Crystal; Symmetry; Case; Method; Result; experimental value
calcium lead titanium oxide CaPbTi₂O₆; #99; -; GGA-PBE; "a-axis length 3.802 Å; lattice constant c 9.245 Å"; -
alpha-cristobalite SiO2; P41212; (001) surface, 12.4 Å film; HSE; valence band maximum below the vacuum level 9.34 eV; SiO2 (amorphous): ionisation energy = 9.4 eV